Compound & System & Method & Remark & Nearest-neighbour N_ads–Rh_surf distance [Å] & Length of the N–H bond in the adsorbed state [Å] \\
\hline
NH₂ on Rh(111) with 9.9 preadsorbed O atoms per nm² & cell cross-section 1.01 nm^2 & rev-vdW-DF2 & the layer rearranges into a higher form than its reference, and a lower one may exist; the search may have missed a lower arrangement of the layer & 2.04 & 1.03 \\